Calculated properties

F-terminated amorphous HfO2 (6.7 F nm⁻²), HfCl4 adsorbed, 1.19 nm² slab cell, gas phase at 10 Pa by transition-state theory on rev-vdW-DF2//r2SCAN+rVV10 (remark: not checked against measurements; includes a rearrangement of the surface; one patch of a glass that a learned potential made; the slab has a lower form) -> log10 of the equilibrium fractional coverage by the intact molecule, ignoring reactions (250 °C) -1.0